Simulation summary

* hydroxylated α-Al2O3(0001) (15.3 bridging OH/nm²), O atom (in a molecule with no bond to the surface; bonded to H and C; donating an H bond to O) of intact adsorbed acetic acid, adsorbed at an areal density of 0.73/nm²: HSE06 ΔSCF on r2SCAN+rVV10 geometries core-level O 1s binding energy (from the vacuum level of the adsorbate-free surface, calibrated to one measured line) 537.56 eV, core-level O 1s binding-energy shift (relative to the substrate's own line) 3.41 eV
* surface-hydroxylated m-HfO2(-111) (2.3 OH_t and 2.3 OH_br per nm²), surface O atom (bonded to 3 Hf, and to Hf of the adsorbate; 1.4 Å below the adsorbate-free surface's top heavy atom) beside the adsorbed product of the step O-H* + O-Hf(NEt2)3* → (O)2Hf(NEt2)2* + HNEt2 (earlier: Hf(NEt2)4 binds at O-H and loses NEt2 as HNEt2), adsorbed at an areal density of 0.76/nm²: PBEsol ΔSCF on r2SCAN+rVV10 geometries (remark: its lab check passed, but had no case like this; the product may have lower forms) core-level O 1s binding energy (from the vacuum level of the adsorbate-free surface, calibrated to one measured line) 534.90 eV, core-level O 1s binding-energy shift (relative to the substrate's own line) -0.45 eV